Calculated properties

HSE06 run on tetragonal calcium cobalt antimonide (CaCoSb2) (space group No. 129), (101) face, 7.8-Å-thick slab (remark: doubtful: it includes the strain energy of another functional's geometry) finished: surface energy γ = 0.42 J m-2
PET-OMat-S (machine-learned potential) run on monoclinic intermetallic FePdNi4 (space group No. 12), (100) face, 15.1-Å-thick slab finished: surface energy γ = 2.25 J m-2
r2SCAN+D3(BJ)-ATM run on tetragonal AgIn2AsSe2 (space group No. 119), (100) face, 4.3-Å-thick slab finished: surface energy γ = 0.47 J m-2
GGA-PBEsol run on KSmPdO3 (space group C2/m), (100) surface, 6.3 Å film finished: surface energy γ = 0.58 J m-2
PET-MAD-S 1.6 (machine-learned potential) run on orthorhombic InGaAsSb (space group No. 17), (110) face, 4.3-Å-thick slab finished: surface energy γ = 0.41 J m-2
MACE-MPA-0 (machine-learned potential) run on monoclinic barium lanthanum copper sulfide (BaLaCuS3) (space group No. 11), (010) face, 8.1-Å-thick slab finished: surface energy γ = 0.64 J m-2
HSE06 run on Cd3ZnS3Se (space group Cm), (010) surface, 6.1 Å film finished: surface energy γ = 0.35 J m-2
revTPSS run on tetragonal LiMgBN2 (space group No. 119), (100) face, 11.3-Å-thick slab (remark: doubtful: it includes the strain energy of another functional's geometry) finished: surface energy γ = 0.70 J m-2